Cu2O in Pn-3m, Cl on O's site; DFT (r2SCAN) (remark: this charge state isn't settled); shortest Cl–Cu bond length, q = +1: 2.15 angstrom; off-centre displacement of the Cl atom at charge +1: 0.40 angstrom; shortest Cl–Cu bond length, q = 0: 2.26 angstrom; off-centre displacement of the Cl atom at charge 0: 1.59 angstrom; shortest Cl–Cu bond length, q = -1: 2.31 angstrom; off-centre displacement of the Cl atom at charge -1: 1.73 angstrom